Q: What does Tersoff (force field) give for 51R-silicon carbide [R3m, rhombohedral] (+1.5% isotropic strain within the (0001) plane)?
A: The strain energy is 8.343 meV/atom and the ⟨σ∥⟩ (tension positive) is 8.576 GPa.

Q: What does DFT (PBE) give for IGZO [R3m, rhombohedral] (uniaxial strain ε = +1% along [11-20])?
A: The strain energy is 0.512 meV/atom and the uniaxial stress (tension positive) is 1.450 GPa.

Task: estimate the PET-OMAD-S (machine-learned potential) result for InAl2P3 [P3m1] (-2.4% biaxial strain in the (0001) plane).
Answer: strain energy 12.94 meV/atom and ⟨σ∥⟩ (tension positive) -4.035 GPa

Task: estimate the PET-OMat-S (machine-learned potential) result for In3AlP3As [P3m1, trigonal] (uniaxial strain ε = +1.5% along [0001]).
Answer: strain energy 2.003 meV/atom and uniaxial stress (tension positive) 1.651 GPa

Q: What does DFT-LDA give for pyrite-type magnesium peroxide (+1% equibiaxial strain in (110), other strain components zero)?
A: The strain energy is 1.653 meV/atom and the ⟨σ∥⟩ (tension positive) is 3.508 GPa.

Q: What does DFT (PBEsol) give for InGaAl2S5O [P1, triclinic] (+1.5% isotropic strain within the (001) plane)?
A: The strain energy is 3.659 meV/atom and the ⟨σ∥⟩ (tension positive) is 2.055 GPa.

Q: What does PET-OMat-S (machine-learned potential) give for TaNbCN [P3m1] (+0.5% biaxial strain in the (0001) plane)?
A: The strain energy is 1.032 meV/atom and the ⟨σ∥⟩ (tension positive) is 2.944 GPa.

Task: estimate the PET-OMat-S (machine-learned potential) result for Nb3WO8 [C2/m, monoclinic] (-0.75% isotropic strain within the (001) plane).
Answer: strain energy 0.917 meV/atom and ⟨σ∥⟩ (tension positive) -1.592 GPa

Task: estimate the SCAN result for B3 zinc oxide (-4.5% isotropic strain within the (110) plane).
Answer: strain energy 31.73 meV/atom and ⟨σ∥⟩ (tension positive) -8.771 GPa

Q: What does vdW-DF give for β-lead fluoride (+2.4% isotropic strain within the (001) plane)?
A: The strain energy is 6.650 meV/atom and the ⟨σ∥⟩ (tension positive) is 2.345 GPa.

Task: estimate the SevenNet-l3i5 (machine-learned potential) result for CoNiO2 [R-3m] (+1.2% biaxial strain in the (11-20) plane) (remark: doubtful: it relaxed to a cell whose proportions differ from the given one's by over 8%).
Answer: strain energy 1.937 meV/atom and ⟨σ∥⟩ (tension positive) 2.612 GPa

Q: What does PET-MAD-S 1.6+D3(BJ) (machine-learned potential) give for Ba2Cd2BiAsF2 [P4mm, tetragonal] (-1% isotropic strain within the (001) plane)?
A: The strain energy is 1.069 meV/atom and the ⟨σ∥⟩ (tension positive) is -0.724 GPa.

Q: What does PET-OMat-S (machine-learned potential) give for K2NaGaAs2 [Ibam] (-3% biaxial strain in the (001) plane, other dimensions held)?
A: The strain energy is 8.366 meV/atom and the ⟨σ∥⟩ (tension positive) is -1.738 GPa.

Task: estimate the vdW-DF2 result for YScN2 [P4/mmm, tetragonal] (uniaxial strain ε = +2% along [110]).
Answer: strain energy 4.266 meV/atom and uniaxial stress (tension positive) 4.796 GPa

Task: estimate the PET-OMat-S (machine-learned potential) result for MnFePtNi [Pmm2, orthorhombic] (+1% isotropic strain within the (010) plane).
Answer: strain energy 1.069 meV/atom and ⟨σ∥⟩ (tension positive) 1.357 GPa

Task: estimate the rev-vdW-DF2 result for CdHg2ZnTe4 [Pmm2] (-2.4% uniaxial strain along [001]).
Answer: strain energy 1.415 meV/atom and uniaxial stress (tension positive) -0.471 GPa

Q: What does PET-OMAD-S+D3(BJ) (machine-learned potential) give for WMo3S3Se5 [P3m1] (+0.8% biaxial strain in the (0001) plane)?
A: The strain energy is 1.859 meV/atom and the ⟨σ∥⟩ (tension positive) is 2.059 GPa.

Task: estimate the rigid-ion Morse (force field) result for CaSc2Si2O8 [P-3c1, trigonal] (-2.4% isotropic strain within the (0001) plane).
Answer: strain energy 8.784 meV/atom and ⟨σ∥⟩ (tension positive) -3.912 GPa

Task: estimate the rev-vdW-DF2 result for WMo3Se8 [P-6m2, hexagonal] (+1.5% equibiaxial strain in (0001), other strain components zero).
Answer: strain energy 5.838 meV/atom and ⟨σ∥⟩ (tension positive) 3.109 GPa

Q: What does MACE-MPA-0 (machine-learned potential) give for CsBa2AsCl2 [P-6m2, hexagonal] (+2.25% axial strain along [11-20] at fixed cross-section)?
A: The strain energy is 2.242 meV/atom and the uniaxial stress (tension positive) is 0.783 GPa.

Task: estimate the DFT (PBE) result for PdAu3 [C2/m, monoclinic] (+0.8% isotropic strain within the (100) plane) (remark: doubtful).
Answer: strain energy 0.931 meV/atom

Task: estimate the r2SCAN+D4 result for alpha-quartz SiO2 [P3221] (+3.6% biaxial strain in the (0001) plane, other dimensions held).
Answer: strain energy 7.219 meV/atom and ⟨σ∥⟩ (tension positive) 2.759 GPa

Task: estimate the DFT (PBE) result for MgZn5O6 [P3m1, trigonal] (+1.6% equibiaxial strain in (10-10), other strain components zero).
Answer: strain energy 5.048 meV/atom and ⟨σ∥⟩ (tension positive) 4.216 GPa

Task: estimate the Tersoff (force field) result for GeSi15 [Amm2, orthorhombic] (-0.8% isotropic strain within the (010) plane).
Answer: strain energy 1.519 meV/atom and ⟨σ∥⟩ (tension positive) -1.568 GPa